DFT results

r2SCAN molecular dynamics run on clean TiN(100) after substituting O for N at 2.8 nm⁻², recoil ejection of Ti from the surface, θ = 0° kick along the outward normal to Ti, 8.224 eV, anchored by 3 Ti-N and 2 Ti-O bonds, 0.22 Å below the highest atom, 0.71 nm² cell, 0 K, single trajectory finished: m(Ti) within the atomic spheres at t = 108.16 fs = 2.48 μ_B, m(Ti) within the atomic spheres at t = 136.23 fs = 2.51 μ_B, m(Ti) within the atomic spheres at t = 167.1 fs = 2.52 μ_B
rev-vdW-DF2 run on N on NbSi₂(10-12), Si-terminated and precovered with 5.9 N adatoms/nm², surface cell area 1.53 nm² (remark: the surface itself rearranges; the layer rearranges into a lower form than its reference) finished: net Bader charge of the adsorbate = -2.04 e, work function shift upon adsorption = 0.04 eV, highest harmonic vibrational frequency of the adsorbate = 812 1/cm
r²SCAN run on AlAs, oxygen–silicon defect pair (O_As–Si_Al), charge 0, C3v symmetry, local vibrational mode: the 4th highest of 8, 2-fold degenerate, in a phonon gap finished: kinetic energy distribution (KED) fraction for the 3rd most contributing of 3 Al atoms located 1.90 Å from the defect O = 0.04, proportion of the vibrational mode's kinetic energy carried by an As neighbour 2.45 Å away from the Si of the defect (greater share of 2 such neighbours) = 0.02, fraction of the mode's kinetic energy on an As atom 2.45 Å from the defect's Si (smaller fraction of 2 such atoms) = 0.02, fractional contribution to the mode kinetic energy from an As atom in the neighbourhood of the defect = 0.02
DD-PBE0 run on F on O's site in amorphous In-Zn oxide (In:Zn = 1:2), at an O site originally bonded to Zn at 1.99 Å, In at 2.17 Å, In at 2.19 Å, In at 2.35 Å (remark: a learned potential made the glass; not checked against measurements; one site in one model) finished: Fermi level, counted upwards from the conduction band minimum, at which the ion takes two electrons and parts into a neutral O vacancy and a distant ion (charge +1) = 0.95 eV